Computed values

## clean m-HfO₂(-111), surface Hf atom (bonded to 6 O, and to F of the adsorbate; 1.1 Å below the adsorbate-free surface's top heavy atom) beside intact adsorbed CF4, coverage 0.76 per nm²
r²SCAN ΔSCF on r²SCAN+rVV10 geometries results
remark: its lab check passed, but had no case like this; less sure for a transition metal in a compound
ΔE_B(Hf 4f7/2) relative to the substrate line: 0.29 eV
initial-state component of the Hf 4f7/2 binding energy shift with respect to the substrate line: 0.20 eV
final-state contribution to the Hf 4f7/2 core-level shift relative to the substrate peak: 0.09 eV